Calculated properties

| formula | symmetry | system | functional | remark | ΔE<sub>B</sub>(Zn 2p) relative to the perfect crystal [eV] | Zn 2p initial-state CLS vs. defect-free bulk [eV] | core-hole screening component of the zinc 2p XPS chemical shift vs. the defect-free crystal [eV] |
|---|---|---|---|---|---|---|---|
| IGZO | P2/m | Ga<sub>Zn</sub>-O<sub>i</sub> complex, Ga and Zn ordered in rows, charge -1, on the O site with 2 Ga at 1.89 to 1.90 Å and 2 Zn at 1.99 to 2.34 Å, atom: Zn with 6 O at 1.99 to 2.25 Å, 2.0 Å from the defect | r2SCAN ΔSCF | such values missed their lab check, which had only other elements | -0.74 | -0.87 | 0.13 |